We ran HSE06 on r²SCAN geometries on an O atom (bonded to 3 Ga at 1.83 to 1.91 Å) in amorphous In-Ga oxide (In:Ga = 1:2) (defect-free, quenched sample 5) (remark: such values missed their lab check; a learned potential made the glass) and found that its ¹⁷O quadrupolar coupling constant C_Q is 4.98 MHz.
When an O atom (bonded to 1 In and 2 Zn; to 1 In, 1 Ga and 2 Zn without the defect; 3.53 Å from the defect) at an O vacancy holding one H (charge -1; as H on metal; the missing O was bonded to 2 In and 1 Ga; nearest metals In at 1.9 Å, Ga at 1.9 Å, In at 2.4 Å, Zn at 2.6 Å and Zn at 3.3 Å) in amorphous indium gallium zinc oxide with an atomic ratio of In:Ga:Zn = 2:1:3 is calculated with HSE06 on r²SCAN geometries (remark: such values missed their lab check; a learned potential made the glass; it may ionize in a larger cell; metals trap two of the electrons, and in HSE06 such forms are almost never as stable as charge +1), the ¹⁷O quadrupolar coupling constant C_Q is -4.70 MHz.
We ran DFT (r2SCAN) on an O atom (bonded to 3 In and 1 Zn; 2.99 Å from the defect) at an O vacancy holding one H (charge -1; as H on metal; the missing O was bonded to 3 In; nearest metals In at 1.8 Å, In at 2.0 Å, In at 3.0 Å, In at 3.5 Å and Zn at 3.5 Å) in amorphous In-Zn-O with In:Zn = 2:1 (remark: such values missed their lab check; a learned potential made the glass; it may ionize in a larger cell; metals trap two of the electrons, and in HSE06 such forms are almost never as stable as charge +1; includes a lasting rearrangement of the glass) and found that its ¹⁷O quadrupolar coupling constant C_Q is 2.45 MHz and its EFG tensor asymmetry is 0.52.
We ran DFT (r2SCAN) on an O atom (bonded to 3 Ga at 1.85 to 1.96 Å) in amorphous In-Ga-Zn oxide (In:Ga:Zn = 1:4:1) (defect-free, quenched sample 4) (remark: such values missed their lab check; a learned potential made the glass) and found that its ¹⁷O quadrupolar coupling constant C_Q is 5.30 MHz and its EFG tensor asymmetry is 0.22.
We ran DFT (r2SCAN) on an O atom (bonded to 2 Ga and 2 Zn; 2.95 Å from the defect) at interstitial H (charge +1; as a hydroxyl; nearest metals Zn at 2.5 Å, Ga at 2.7 Å, In at 2.8 Å, Zn at 3.0 Å and Zn at 3.1 Å) in amorphous indium gallium zinc oxide with an atomic ratio of In:Ga:Zn = 1:3:6 (remark: such values missed their lab check; a learned potential made the glass; the sign means little, as η is near 1) and found that its ¹⁷O quadrupolar coupling constant C_Q is -3.38 MHz and its EFG tensor asymmetry is 0.95.
When an O atom (bonded to 1 In and 2 Ga; 2.85 Å from the defect) at an O vacancy (charge +2; the missing O was bonded to 1 In and 2 Ga; nearest metals Ga at 2.6 Å, In at 2.7 Å, In at 2.9 Å, Ga at 2.9 Å and Ga at 3.5 Å) in amorphous In-Ga-O with In:Ga = 2:1 is calculated with HSE06 on r²SCAN geometries (remark: such values missed their lab check; a learned potential made the glass; includes a lasting rearrangement of the glass), the ¹⁷O quadrupolar coupling constant C_Q is 6.08 MHz.
We ran HSE06 on r²SCAN geometries on an O atom (bonded to 2 In and 2 Zn at 2.02 to 2.46 Å) in amorphous In-Zn-O with In:Zn = 1:2 (defect-free, quenched sample 5) (remark: such values missed their lab check; a learned potential made the glass) and found that its ¹⁷O quadrupolar coupling constant C_Q is -2.46 MHz.
We ran LAK on r²SCAN geometries on an O atom (bonded to 2 In and 1 Ga; 1.76 Å from the defect) at an O vacancy holding two H (charge +2; as one H on metal and a hydroxyl; the missing O was bonded to 3 In and 1 Ga; nearest metals In at 2.0 Å, In at 2.2 Å, Ga at 2.4 Å, In at 2.8 Å and In at 3.8 Å) in amorphous In-Ga oxide (In:Ga = 1:1) (remark: such values missed their lab check; a learned potential made the glass) and found that its ¹⁷O quadrupolar coupling constant C_Q is 4.48 MHz.